Calculated properties

Ge3F8 [P21/c]
functional: r2SCAN+rVV10
ΔE_hull: 0.0 meV/atom
energy of cohesion: 4.18 eV atom⁻¹
crystal density: 4.29 g/cc